DFT results

We ran r2SCAN+rVV10 on a slab model of the tetragonal HfO2 (100) surface (P42/nmc, free-standing, 8 cation layers) (indices w.r.t. 3.6×3.6×5.2 Å cell, O swapped for 2 F on both sides, 3× per side per 37 Å²) (remark: not checked against measurements; it may have no barrier to the lower form; only metastable) and found that its mean bond length of F bound to 1 cation (at the face with the higher vacuum level) is 1.89 Å, its mean Bader charge of F bound to 1 cation (at the face with the higher vacuum level) is -0.66 e, its avg. F bond length (F CN = 3, higher-E_vac side) is 2.28 Å, its mean Bader charge qB of fluorine with 3 cation neighbours at the face where the vacuum level is higher is -0.78 e, its avg. O bond length (O CN = 3, higher-E_vac side) is 2.06 Å and its mean Bader charge qB of oxygen with 3 cation neighbours at the face where the vacuum level is higher is -1.26 e.